According to PBEsol with a finer k-mesh on r²SCAN+rVV10 geometries, ferroelectric orthorhombic (Pca2_1) Hf$_{0.5}$Zr$_{0.5}$O$_2$(111) sandwiched between short-circuited Pt(111) electrodes (6 cation planes thick, ordered alloy, fcc Pt strained to fit the film, abrupt single-domain model, polarization counted from cubic fluorite, with 1 O removed for each outermost cation at its top interface) (remark: not checked against measurements; an electrode reconstructed) has an energy asymmetry between the polar states, E(P$_{up}$) − E(P$_{down}$) of 0.70 J/m2.